Simulation summary

Cu2O(100) slab with 5.6 bridge-bonded OH per nm² (native Cu oxide model), HfCl4 adsorbed on a full inhibitor layer of aniline (bound by aniline + OH* → C6H6N* + H2O; 4.2 per nm²), cell footprint 1.43 nm² | r2SCAN+rVV10 (remark: not checked against measurements; the adsorbed precursor has a lower state, perhaps behind a barrier) | molecular adsorption energy (negative if bound) -0.50 eV
gaseous Ge(OMe)3, name: trimethoxogermanium | B2GP-PLYP-D3(BJ)//ωB97X-D3(BJ) (remark: not checked against measurements) | vertical ionization energy 8.13 eV | adiabatic ionization energy 6.97 eV | vertical electron affinity 1.51 eV | adiabatic electron affinity 2.48 eV | anion vertical detachment energy 3.30 eV
clean NiSi(010) surface (indexed in Pnma with b as the shortest axis), O atom (bonded to C, and to Si of the surface) of intact adsorbed HCOOH, surface coverage 0.89 nm⁻² | r2SCAN on r2SCAN+rVV10 geometries (remark: the thin slab distorts; the surface is metastable, as it has a lower form) | Bader charge of O (ground state) -1.40 e | Bader charge of O (with the core hole, counting its charge) -0.84 e | adsorbate's gain of Bader electrons with the core hole (which overstates the charge transfer) 0.43
alpha-quartz SiO2 [P3221], interstitial H, charge 0, spin 1/2, about C2 symmetry, nucleus: O with 2 Si at 1.61 Å, 2.36 Å from the atom with the most spin, mean of 2 alike | DD-PBE0 on HSE06 geometries (remark: this charge is never the stable one) | isotropic ¹⁷O hyperfine coupling a -16.1 MHz | axial ¹⁷O hyperfine coupling b (A∥ = a + 2b) -4.22 MHz | quadrupole coupling eQVzz/h of ¹⁷O -5.54 MHz | net spin on the atom (in its Voronoi cell) 0.022 electrons
the aqueous equilibrium [Cu(C2H7NO)(H2O)2]⁺ + C2H7NO ⇌ [Cu(C2H7NO)2]⁺ + 2 H2O, ligand, in any protonation state: ethanolamine | PBE0-D3(BJ)/SMD//B3LYP-D4 with no outer waters (remark: the same calculation in ωB97M-V/SMD missed its lab check; the method's mean absolute error on like measurements is 8.8 log units) | log10 of the binding constant at 25 °C 8.8
gas-phase dissociation SiHMe2 → SiHMe + CH3 | ωB97M-V//ωB97X-D3(BJ) (remark: not checked against measurements) | bond dissociation energy at 0 K 2.64 eV
a-InGaZnO4 (cooling rate 3 K/ps), In atom (bonded to 6 O; 3.48 Å from the defect) at an O vacancy holding one H (charge -1; as H on metal; the missing O was bonded to 2 In and 1 Zn; nearest metals In at 1.8 Å, In at 1.8 Å, Zn at 2.0 Å, Ga at 3.0 Å and Ga at 3.4 Å) | DFT-r2SCAN (remark: such values missed their lab check, which had only other elements; a learned potential made the glass; metals trap two of the electrons, and in HSE06 such forms are almost never as stable as charge +1) | quadrupole coupling C_Q of ¹¹⁵In -141 MHz | field-gradient asymmetry η 0.88
bare Cu(111) slab, reaction Ru(EtCp)2 → C14H17Ru* + H* (by C-H scission; Ru(EtCp)2 = bis(ethylcyclopentadienyl)ruthenium) at a full inhibitor layer of 1,3-dimethylimidazol-2-ylidene (bound by IMe → C5H7N2* + ½ H2; 3.4 per nm²), less one molecule per cell,, supercell area 1.48 nm², p_gas = 10 Pa | transition-state theory on optB88-vdW//r2SCAN+rVV10 (remark: not checked against measurements; an unconfirmed saddle; with estimated vibrations) | Arrhenius activation energy of the reaction from the adsorbed state (250 °C) 1.69 eV | log10 of the rate constant of the reaction from the adsorbed state in s⁻¹ (250 °C) -2.4 | log10 of the reverse rate constant in s⁻¹ (250 °C) 5.9 | log10 of the reaction probability per collision (250 °C) -11.9
cubic calcium difluoride (CaF2) [Fm-3m], N_F defect | DFT-r2SCAN (remark: the spin is unsure) | local moment on the N atom (charge +3, in its PAW sphere) 0.60 μB | local moment on the N atom (charge +1, in its PAW sphere) 0.60 μB | local moment on the N atom (charge 0, in its PAW sphere) 1.18 μB | local moment on the N atom (charge -1, in its PAW sphere) 0.56 μB
CCH2CH2CH(O)CHC* + O* → CCHCH2CH(O)CHC* + OH* step on the (110) surface of W | RPBE//rev-vdW-DF2 | activation barrier from the separately adsorbed reactants 1.52 eV
dissociation step *CNC(CH3)NC → *CH3CNC + *CN on the (111) facet of Rh | RPBE//rev-vdW-DF2 (remark: not checked against measurements) | reaction energy (each species adsorbed separately) 1.54 eV
a-ZrO2 on a-Al2O3, O vacancy (charge +1; spin moment 1 μB; 1.7 Å into the amorphous ZrO2 from the interface; nearest its centre are O at 1.4 Å, Al at 1.6 Å and O at 1.7 Å) in a stack | PBEsol on HSE06 geometries (remark: atoms' shifts narrowly missed their lab check; one small model of the interface; includes a wider rearrangement of the stack; the carrier is trapped on other atoms nearby) | initial-state Zr 3d binding-energy shift caused by the defect (one atom 2.9 Å from the defect's centre) 0.19 eV | initial-state O 1s binding-energy shift caused by the defect (one atom 3.0 Å from the defect's centre) 0.11 eV | initial-state O 1s binding-energy shift caused by the defect (one atom 3.1 Å from the defect's centre) 0.21 eV | initial-state O 1s binding-energy shift caused by the defect (one atom 3.2 Å from the defect's centre) 0.11 eV | initial-state O 1s binding-energy shift caused by the defect (one atom 3.3 Å from the defect's centre) 0.27 eV | initial-state O 1s binding-energy shift caused by the defect (one atom 3.5 Å from the defect's centre) 0.14 eV